With ωB97X-D3(BJ), we obtain for the gas-phase protolysis Ti(N(CH3)2)3Cp + HCl → Ti(N(CH3)2)3Cl + CpH a Ti-Cl distance (new bond, first product) of 2.28 Å, a MBO of the newly formed Ti–Cl bond in product 1 of 0.99, a Ti Hirshfeld charge (first product) of 0.45 e, a d(H–C) of the new bond in the second product of 1.11 Å and a MBO(H–C) for the new bond in the second product of 0.92.

Calculations on an intermediate of the gas-phase ligand exchange Ti(N(CH3)2)2Cl2 + Al(CH3)3 → Ti(N(CH3)2)2(CH3)Cl + Al(CH3)2Cl (singlet state, old and new bonds both present) with ωB97X-D3(BJ) yield a Ti–Cl separation for the bond that undergoes scission in the reaction of 2.55 Å, a bond order (Mayer) of the Ti–Cl bond broken on going from reactants to products of 0.53, an Al–C separation for the bond that undergoes scission in the reaction of 2.10 Å, a bond order (Mayer) of the Al–C bond broken on going from reactants to products of 0.60, a Ti-C internuclear distance for the bond formed in going from reactants to products of 2.31 Å and a Mayer bond order of the new Ti–C bond made by the reaction of 0.61.

With ωB97X-D3(BJ), we obtain for the first-order saddle point on the gas-phase protolysis pathway from TiCl2F2 + HF to TiClF3 + HCl (on the singlet potential energy surface) a Ti-Cl distance (breaking bond) of 2.51 Å, a Mayer bond order of the breaking Ti–Cl bond of 0.60, a H-F distance (breaking bond) of 1.18 Å, a Mayer bond order of the breaking H–F bond of 0.41, a forming Ti–F bond length of 1.98 Å and a Mayer bond order between the bond-forming Ti and F atoms of 0.51.